Computed values

Within DFT-HSE06, Mg4Te3Se (Pm-3m) (remark: doubtful: it includes the strain energy of another functional's geometry) is found to have an energy of mixing from MgSe and MgTe in the Fm-3m structure of 40.03 meV/atom.
Within PET-MAD-S 1.6 (machine-learned potential), Mg4TeSe3 (Pm-3m) is found to have an energy of mixing from MgSe and MgTe in the Fm-3m structure of 46.81 meV/atom.